[r²SCAN] Ga6Te3SeS2, freestanding sheet (remark: doubtful): ionization energy = 5.66 eV
[HSE06@PBE] ordered InSe0.5S0.5, freestanding sheet (remark: doubtful): ionization energy = 6.51 eV
[GGA-PBE] HfSn2S4Se2, freestanding sheet, strained -1.2% along both in-plane axes (remark: doubtful): ionization energy = 6.28 eV
[HSE06@PBE] GaSe, freestanding sheet, cell parameters taken from GaTe: ionization energy = 6.02 eV
[optB88-vdW] ScSbSeTe2, sheet (remark: doubtful): ionization energy = 5.68 eV
[BLYP] In5GaSe6, freestanding sheet (remark: doubtful): ionization energy = 5.66 eV
[GGA-PBEsol] ordered Hf0.75Ti0.25Se2, freestanding sheet: ionization energy = 5.48 eV
[HSE] Mo3WS4Se4, freestanding sheet (remark: doubtful): ionization energy = 5.61 eV
[HSE06@PBE] MoO3, freestanding sheet, strained +2% along both in-plane axes: ionization energy = 9.71 eV
[DFT-LDA] InB2N3, freestanding sheet, uniaxial strain of +3% in the sheet plane, transverse to the shortest primitive vector: ionization energy = 5.51 eV
[vdW-DF-cx] GeBi2Te4, sheet, +2% biaxial strain in its plane (remark: doubtful): ionization energy = 5.44 eV
[GGA-PBEsol] ZrPtS2Se2, freestanding sheet, strained +0.75% along both in-plane axes (remark: doubtful): ionization energy = 5.45 eV
[r²SCAN+D3(BJ)] BSb, freestanding sheet: ionization energy = 4.66 eV
[GGA-PBE] Al2InGaTeSe3, freestanding sheet, strained +1% along both in-plane axes (remark: doubtful): ionization energy = 5.90 eV
[GGA-PBE] Bi2Sb4Te9, freestanding sheet, strained -1% along both in-plane axes: ionization energy = 5.05 eV
[PBEsol+D3(BJ)] ordered In0.5Ga0.5S, freestanding sheet (remark: doubtful): ionization energy = 6.14 eV
[GGA-PBE] GeSSe, freestanding sheet (remark: doubtful): ionization energy = 6.29 eV
[HSE] ordered Hf0.25Zr0.75S2, freestanding sheet: ionization energy = 7.04 eV
[RPBE] CaBr2, freestanding sheet: ionization energy = 7.52 eV
[GGA-PBE] Pb2Sn2I7Br, sheet, +1% biaxial strain in its plane (remark: doubtful): ionization energy = 6.18 eV
[DFT-LDA] GeYSbTe4, freestanding sheet (remark: doubtful): ionization energy = 6.25 eV
[GGA-PBEsol] BiSb3Te6, freestanding sheet, strained +1% along both in-plane axes: ionization energy = 5.11 eV
[HSE] ordered TiS1.5Se0.5, freestanding sheet: ionization energy = 6.70 eV
[HSE06@PBE] Ga2TeSe, sheet, -1% uniaxial strain in its plane, at right angles to a shortest lattice vector (remark: doubtful): ionization energy = 5.76 eV